Simulation summary

When atomic O adsorbate on Si-terminated tetragonal WSi2(112) with a preadsorbed O density of 12.9 per nm² (periodic surface cell of 1.24 square nanometres) is calculated with rev-vdW-DF2 (remark: this method missed its lab check on clean surfaces; the surface itself rearranges; the layer rearranges into a higher form than its reference, and a lower one may exist; may include a further rebuilding of the surface), the formation energy with H2O(g) and H2(g) as reference states is -0.99 eV and the change in adsorption energy relative to the clean surface (positive = weaker binding) is -0.05 eV.

When a Zn atom (bonded to 4 O; 3.99 Å from the defect) (the lower in coupling of 2 such) at an O vacancy with one H 3.9 Å away (charge -1; as H on metal; the missing O was bonded to 1 In and 3 Zn; the metals nearest to the vacant site are Zn at 1.5 Å, Zn at 1.7 Å, Zn at 1.8 Å, Zn at 2.6 Å and Zn at 2.9 Å) in amorphous In-Zn-O with In:Zn = 1:3 is calculated with HSE06 on r2SCAN geometries (remark: such values missed their lab check; a learned potential made the glass; metals trap two of the electrons, and in HSE06 such forms are almost never as stable as charge +1), the electric quadrupole interaction constant C_Q(⁶⁷Zn) is -21.5 MHz.

We ran r2SCAN meta-GGA on Cd migration by the vacancy mechanism in Nb4N3 in I4/mmm (on Nb's site, paired with a vacancy of Nb) (remark: not checked against measurements; activation energies built on it missed their lab check) and found that its migration barrier within the (001) plane is 3.79 eV, its upper bound on the 3D migration barrier is 4.43 eV and its highest transition-state energy among the impurity hops, referenced to the ground-state impurity–vacancy complex is 2.31 eV.

We ran RPBE on rescaled r2SCAN geometries on an unsupported nanowire of diameter 0.64 nm with its axis along [100], made of dinickel silicide in Pnma (15 atoms/cell, cell formula Ni10Si5) (remark: this method missed its lab check on elements' work functions; partly reconstructed from the ideal cut) and found that its electron work function is 4.56 eV.

When the first reaction intermediate in the hydrolytic scission of the Si–O linkage of SiF3–OSiH3 (modelling SiO2) by H2O in water (4 further explicit waters, in pure water, associative path; at this point: adduct) is calculated with B3LYP-D4/C-PCM, the interatomic distance r(Si-O) for the bond to the departing group is 1.657 Å.

When an interstitial W atom (W(i)) in corundum (aluminium oxide) (M_tot = 0 μ_B at q = +4, M_tot = 1 μ_B at q = +3) is calculated with HISS (remark: the same atoms are lower as another defect; a lower electronic state was found; one charge is never the lowest (negative U); the spin is unsure; it has rearranged away from the named sites; such barriers missed their lab check, and real ones can be far lower), the classical hole capture barrier at charge +3 from the configuration coordinate diagram is 1.16 eV and the Marcus activation energy for hole capture by the defect in charge state +3 is 1.10 eV.

When the reaction Al(CH3CH(CH2)CH3)2* → Al(CH3CH(CH2)CH3)* + CH3CH(CH2)CH3* on Al-terminated D023-ZrAl3(110) is calculated with optB88-vdW//rev-vdW-DF2 (remark: the same calculation in rev-vdW-DF2 missed its lab check; no saddle, as the path falls straight to the products; the top lies below the separated reactants or products), the energy barrier of the proposed pathway from the adsorbed reactant is -0.08 eV.

We ran HISS on Zn on Si's site near the interface of amorphous SiO2 on amorphous InGaZnO4 (model 2) (a-SiO2 side, 1.6 Å from interface 2, site with 4 O nearest neighbors) (remark: one site in one model; shallow levels aren't counted; includes a wider rearrangement of the stack) and found that its stable charge state at the VBM of amorphous InGaZnO4 is 2 e and its equilibrium defect charge in the n-type limit, EF = EC of amorphous InGaZnO4 is -2 e.

We ran RPBE on rescaled r2SCAN geometries on a freestanding 1.88-nm-thick (101)-oriented thin film of Al3Hf in I4/mmm (Al3Ti-type (D022), 21 atomic planes, Al termination on both sides, truncated 0.90 Å above the next Al layer, 300 K, transport direction [010]) (remark: not checked against measurements; partly reconstructed from the ideal cut) and found that its ballistic conductance per unit width is 9.70 G₀/nm, its ballistic conductance per unit cross-sectional area is 0.394 ×10¹⁵ S/m², its specific ballistic conductance (G/A) divided by its bulk value is 0.773 and its (σ/τ)/(σ/τ)_bulk at equal constant τ is 0.640.

When a Zn atom (neighbours O at 1.90, 2.03 and 2.06 Å; H at 1.70 Å; nearest metal Zn at 2.83 Å; 1.7 Å from the defect) at two interstitial H from a split H2 (charge 0; as one H on metal and a hydroxyl; the metals nearest to either H are Zn at 1.7 Å, In at 2.1 Å, In at 2.6 Å, In at 2.8 Å and In at 2.9 Å) in amorphous In-Zn-O with In:Zn = 2:1 is calculated with LAK ΔSCF on r2SCAN geometries (remark: not checked against measurements; a learned potential made the glass), the Zn 2p binding energy relative to the average for zinc in the defect-free film is 0.09 eV.

We ran r2SCAN meta-GGA on an O atom (bonded to 4 In; 3.97 Å from the defect) at interstitial H (charge +1; as a hydroxyl; nearest metals Ga at 2.6 Å, In at 2.6 Å, In at 2.8 Å, In at 3.0 Å and In at 3.3 Å) in amorphous In-Ga-Zn oxide (In:Ga:Zn = 4:1:1) (remark: such values missed their lab check; a learned potential made the glass; the structure isn't a minimum in HSE06; includes a lasting rearrangement of the glass) and found that its oxygen-17 quadrupolar coupling C_Q is 2.28 MHz and its asymmetry parameter of the nuclear quadrupole interaction is 0.69.

When an individual Zr adatom at the Hf(0001) B-step with triangular microfacets is calculated with transition-state theory on RPBE with PBEsol's prefactor (remark: the same calculation in r2SCAN+rVV10 missed its lab check on barriers; the program warned about an electronic state), the per-path rate constant for interlayer hopping down the step at 25 °C is 1.3e-11 s⁻¹, the per-path rate constant for interlayer hopping down the step at 100 °C is 5.2e-07 s⁻¹, the per-path rate constant for interlayer hopping down the step at 250 °C is 0.092 s⁻¹ and the per-path rate constant for interlayer hopping down the step at 400 °C is 75 s⁻¹.

When an O atom (bonded to 1 Ga and 2 Zn at 1.82 to 1.95 Å) (the 3rd highest in coupling of 3 such) in amorphous Ga-Zn-O with Ga:Zn = 1:1 (melt-quench model no. 5, without defects) is calculated with r2SCAN with semicore states (remark: such values missed their lab check; a learned potential made the glass), the oxygen-17 quadrupolar coupling C_Q is 3.97 MHz.

When Si2H6* → SiH3SiH2* + H* on Mo(321) precovered with 10.8 F/nm² (periodic surface cell of 1.11 square nanometres) is calculated with harmonic transition-state theory on RPBE//rev-vdW-DF2 (remark: an adsorbed state may be short-lived; the saddle is mainly another motion than the bond's breaking), the log10 of the reverse rate coefficient in s⁻¹ per surface site at 300 °C, for unit coverages of the reacting species is 8.0.

We ran LAK on r2SCAN geometries on a Zn atom (bonded to 4 O; 3.09 Å from the defect) at an O vacancy (charge +2; the missing O was bonded to 4 Zn; nearest metals Zn at 2.4 Å, Zn at 2.8 Å, Zn at 3.0 Å, Zn at 3.1 Å and Ga at 3.6 Å) in amorphous oxide with a metal composition of In:Ga:Zn = 1:3:6 (remark: such values missed their lab check; a learned potential made the glass; includes a lasting rearrangement of the glass) and found that its electric quadrupole interaction constant C_Q(⁶⁷Zn) is 25.5 MHz.

When the reaction Al(C2H5)3* → Al(C2H5)2* + C2H5* on Al-terminated Al3Ta(110) precovered with 5.7 Br per nm² (1.4 nm² cell) is calculated with RPBE//rev-vdW-DF2 (remark: an adsorbed state may be short-lived; the barrier may be far too high, as the path may not begin at the reactant's lowest pose; the layer rearranges into a higher form than its reference, and a lower one may exist; only an estimate, as no saddle converged; the reactant is unbound in this method, so this means little), the energy barrier for the surface reaction from the adsorbed initial state is 0.16 eV.